Simulation summary

HSE06 predicts that a fluorine substitutional on oxygen next to interstitial fluorine ($\mathrm{F_{O}}$–$\mathrm{F_{i}}$) in monoclinic HfO$_2$ [P2$_1$/c] (charge -1, spin 1/2, on the O site with 3 Hf at a mean 2.08 Å, about C1 symmetry, nucleus: Hf with 7 O at 2.05 to 2.26 Å, 3.42 Å from the atom with the most spin) (remark: hardly checked against measurements for such a metal; the orbital term is left out, and may be large; the isotropic part lacks core polarization) has a ¹⁷⁷Hf isotropic hyperfine parameter a$_{iso}$ of 22.0 MHz and a ¹⁷⁷Hf anisotropic hyperfine parameter b (A∥ = a + 2b) of -0.56 MHz.